Q: What does RPBE give for Ru diffusion along the coincidence interface of Rh(111) with O-terminated α-quartz SiO2(0001) (matched at 13:4 surface cells, rotated by 13.9°, SiO2 strained by -1.5% and -1.5%) (remark: the same calculation in r2SCAN missed its lab check; an idealized interface)?
A: The migration energy of the Ru–vacancy pair on Rh sites along [-101] is 2.68 eV, the migration energy of the Ru–vacancy pair on Rh sites along [1-21] is 2.68 eV, the ruthenium interstitial or interstitialcy migration barrier in the [-101] direction is 1.60 eV and the ruthenium interstitial or interstitialcy migration barrier in the [1-21] direction is 1.60 eV.